Calculated properties

Task: estimate the LAK + Landauer transport result for the Σ51 (117)[1-10] symmetric tilt grain boundary in fluorite NiSi2 (remark: the same calculation in r2SCAN missed its lab check on pure metals' clean boundaries; a lower structure may exist; may depend on the cell's size).
Answer: areal resistance 5.98 fΩ m², mean reflection coefficient for electrons 75.0 % and areal Landauer conductance 0.1253 ×10¹⁵ S/m²